First-principles data

Ir2CoNiAl4 (space group #99) was studied in HSE12, where its volume per atom equals 12.6 Å³/atom.
Within DFT (r2SCAN), Sn2SiGe2 (space group #160) is found to have a lattice parameter a of 4.230 angstrom, a lattice constant c of 52.22 angstrom, a D_calc of 5.059 g/cm3 and an average nearest-neighbour interatomic distance of 2.540 angstrom.
Within hybrid DFT (HSE06), Hg2MgSSe2 (space group P-3m1) is found to have a calculated Eg of 0.00 eV.
Within hybrid DFT (HSE06), SrAg2Sn2 (space group #59) is found to have a formation energy per atom of -0.34 eV per atom.
In4Ga3AlP8 (space group #115) was studied in PET-OMat-S (machine-learned potential), where its shear modulus (VRH average) equals 37.38 GPa, its VRH-averaged elastic modulus E equals 94.81 GPa, its single-crystal elastic constant C11 equals 125.2 GPa, its single-crystal elastic constant C12 equals 28.23 GPa, its single-crystal elastic constant C13 equals 50.79 GPa and its single-crystal elastic constant C33 equals 103.2 GPa.
C18H18Br2N2O2 (space group P-1) (at 1 GPa) was studied in r²SCAN+D3(BJ)-ATM (remark: doubtful), where its electron band mass equals 2.69 m0.
Ag2CdBr2I2 (space group #1) was studied in optB88-vdW, where its calculated Eg equals 1.58 eV.
CF3I (space group #64) was studied in DFT (LDA), where its electron band mass equals 7.69 m0.
Within SevenNet-0 (machine-learned potential), PbHfS3 (space group Pm-3m) is found to have a formation energy per atom of -0.98 eV per atom.
Within DFT (r2SCAN), Zr8Ir5RhFe2 (space group #8) is found to have a formation energy per atom of -0.65 eV per atom.
Zr2TiPt4Si4 (space group Immm) (-2.4% uniaxial strain along [010]) was studied in DFT-PBEsol, where its volume per atom equals 15.7 Å³/atom.
Ti3S4SeTe (space group P3m1) (at 2 GPa) was studied in r²SCAN+D3(BJ), where its calculated Eg equals 0.00 eV.